Simulation summary

| formula | space group | system | theory | remark | result |
|---|---|---|---|---|---|
| baddeleyite-type hafnium oxide | - | pair made of Ca incorporated on the Hf sublattice and W incorporated on the Hf sublattice, charge +1, spin 1/2, about C1 symmetry, nucleus: O with 3 Hf at 2.04 to 2.19 Å, 2.8 Å from the atom with the most spin | DD-PBE0 on HSE06 geometries | this charge is never the stable one | ¹⁷O A$_{iso}$ -7.34 MHz; axial component of the ¹⁷O hyperfine tensor, (A∥ − A$_{iso}$)/2 -7.18 MHz; site spin magnetisation (Voronoi-cell integration) 0.040 electrons |
| monoclinic ZrO2 | P21/c | Rh on Zr's site, charge +1, spin 1, about C1 symmetry, nucleus: O with 1 Rh at 2.08 Å and 3 Zr at 2.18 to 2.32 Å, 2.08 Å from the atom with the most spin | r²SCAN on HSE06 geometries | in a test radical the isotropic part was over 25% off the all-electron value | ¹⁷O A$_{iso}$ -2.91 MHz; axial component of the ¹⁷O hyperfine tensor, (A∥ − A$_{iso}$)/2 -2.75 MHz |
| corundum (alumina) | - | pair made of C incorporated on the Al sublattice and F incorporated on the O sublattice, charge +1, spin 1/2, about C1 symmetry, nucleus: O with 1 C at 1.40 Å and 3 Al at 1.98 to 2.19 Å, 1.4 Å from the atom with the most spin | r²SCAN on HSE06 geometries | in a test radical the isotropic part was over 25% off the all-electron value | ¹⁷O A$_{iso}$ -23.7 MHz; axial component of the ¹⁷O hyperfine tensor, (A∥ − A$_{iso}$)/2 -13.2 MHz |
| ordered Hf$_{0.5}$Zr$_{0.5}$O$_2$ | Pc, #7 | pair made of W incorporated on the Hf sublattice and Y incorporated on the Zr sublattice, polar orthorhombic phase, Hf and Zr in alternate (001) planes, charge -1, spin 1, about C1 symmetry, nucleus: O with 1 W at 2.08 Å, 2 Zr at 2.14 to 2.25 Å and 1 Hf at 2.26 Å, 2.08 Å from the atom with the most spin | r²SCAN on HSE06 geometries | in a test radical the isotropic part was over 25% off the all-electron value | ¹⁷O A$_{iso}$ -2.67 MHz; axial component of the ¹⁷O hyperfine tensor, (A∥ − A$_{iso}$)/2 2.39 MHz |